{"formula": "bare bixbyite In2O3(111)", "case": "recoil ejection of In from the surface, kick 25° from the outward normal at a random open azimuth to the In atom, which has 5 In-O bonds to the surface and lies 0.87 Å below the highest atom, 1.78 nm² cell at 0 K", "xc": "r2SCAN molecular dynamics", "remark": "not checked against measurements; it probably comes clear as an ion, and the cost of making it neutral is counted", "residual outward Ek of escaped In (est., E_recoil = 17.47 eV) [eV]": 0.57}